DFT results

Within Stillinger-Weber (force field), Cd3HgZn2Se6 (Cm, No. 8) (remark: without LO-TO splitting) is found to have a highest Γ-point phonon frequency of 309 1/cm.